| crystal | symmetry | method | remark | formation energy from the elements [eV/atom] |
|---|---|---|---|---|
| Nb3Ta3Br16 | Cm | DFT (LDA) | doubtful: it includes the strain energy of another functional's geometry | -1.26 |